- PdZn₂ in P3̄m1, No. 164: r2SCAN volume 14 Å^3/atom
- Fr₂TiCl₆ in Fm3̄m, No. 225: BEEF-vdW volume 35 Å^3/atom
- Ga₄AlInAs₂Sb₄ in C2, No. 5: r2SCAN volume 28 Å^3/atom
- IrBiP in P2₁/c, No. 14: PET-OMat-S (machine-learned potential) volume 20 Å^3/atom
- Cu₂NiSiS₃Te in Cm, No. 8: PBEsol volume 18 Å^3/atom
- Ga₄AlP₄As in Imm2, No. 44: GFN1-xTB (tight binding) volume 22 Å^3/atom
- CsScSe₂ in R3m, No. 160: HSE06 volume 29 Å^3/atom
- Ba₃Cd₃SbAs₂H₃ in R3, No. 146: r2SCAN volume 24 Å^3/atom
- PtAg in P-3m1: PET-OMat-S (machine-learned potential) volume 16 Å^3/atom
- HfPt₂Ni in P4/mmm, No. 123: AM05 volume 15 Å^3/atom
- Cd3HgS4 in P-43m: r²SCAN+D3(BJ) volume 25 Å^3/atom
- Mn₃Mg₂STe₄ in R3m, No. 160: PBEsol (remark: not the ground state) volume 29 Å^3/atom
- Sc₂HfTe₄ in Cmmm, No. 65: vdW-DF2 volume 31 Å^3/atom
- GaAlN₂ in Cm, No. 8, +1.5% uniaxial strain along [100]: SevenNet-l3i5 (machine-learned potential) volume 11 Å^3/atom
- LiAgHgSiSe₃Te in P1, No. 1: MACE-MPA-0 (machine-learned potential) volume 27 Å^3/atom
- Hf₂SnSe₆ in P3̄m1, No. 164: HSE06+D3 volume 26 Å^3/atom